Simulation summary

rev-vdW-DF2 run on Mo(CH2CHCH2)Cp(CO)2 adsorbed on Mo(110) precovered with 4.6 H per nm², lateral cell area: 1.75 nm² (remark: a bond is so stretched that an adsorbate may be little more than its pieces; an adsorbed state may be short-lived) finished: shortest Mo-Mo bond length at the adsorbate/surface interface = 2.62 Å, closest C(ads)–Mo(surf) contact = 2.10 Å, closest H(ads)–Mo(surf) contact = 2.06 Å, closest O(ads)–Mo(surf) contact = 2.11 Å, adsorbate C–H bond length = 1.16 Å, max. C-C bond length (adsorbate) = 1.49 Å
rev-vdW-DF2 run on MoO(HCl)(NH)Cl adsorbed on Mo/N-terminated β-Mo2N(001) (remark: some starts fell apart, so it may be short-lived) finished: shortest Mo-Mo bond length at the adsorbate/surface interface = 2.73 Å, closest Cl(ads)–Mo(surf) contact = 2.57 Å, closest N(ads)–Mo(surf) contact = 2.02 Å, closest O(ads)–Mo(surf) contact = 2.02 Å, largest Mo-Cl bond length inside the adsorbate = 2.84 Å, adsorbate Cl–H bond length = 1.36 Å
rev-vdW-DF2 run on MoF6 adsorbed on (112)-oriented, Si-terminated tetragonal MoSi2 after prior adsorption of 19.4 Mo atoms/nm², lateral cell area: 1.24 nm² (remark: the surface itself rearranges; the layer rearranges into a lower form than its reference; an adsorbed state may be short-lived) finished: shortest Mo-Mo bond length at the adsorbate/surface interface = 2.83 Å, closest F(ads)–Mo(surf) contact = 2.00 Å, largest Mo-F bond length inside the adsorbate = 2.17 Å